bare (001)-oriented C54 TiSi₂ compared to amorphous SiO₂ having 4.1 OH sites per square nanometer, initial uptake of RuO4 with no inhibitor, p_precursor = 10 Pa by transition-state theory on rev-vdW-DF2//r2SCAN+rVV10 (no better than guessing on published processes) (remark: this method missed its lab check on sticking probabilities; first steps on ideal surfaces, not a film's selectivity; one patch of a glass that a learned potential made; the limits are for a further step that takes 1 s or no time; the slab has a lower form; this approach missed its lab check on selectivity; uptake on TiSi2(001) may be too high) → lower limit of log10 of the uptake rate on TiSi2(001) over that on SiO2 (150 °C) 12.2, lower limit of log10 of the uptake rate on TiSi2(001) over that on SiO2 (250 °C) 10.7, lower limit of log10 of the uptake rate on TiSi2(001) over that on SiO2 (350 °C) 9.6, upper limit of log10 of the uptake rate on TiSi2(001) over that on SiO2 (150 °C) 24.7, upper limit of log10 of the uptake rate on TiSi2(001) over that on SiO2 (250 °C) 23.1, upper limit of log10 of the uptake rate on TiSi2(001) over that on SiO2 (350 °C) 21.9